First-principles data

Calculations on LaRhO3(110)/WSe2(0001) with r2SCAN+rVV10 yield a work of separation per unit area of 0.64 J m-2, a smallest cross-interface atomic separation of 2.47 Å and an interface dipole Δ of -0.23 eV.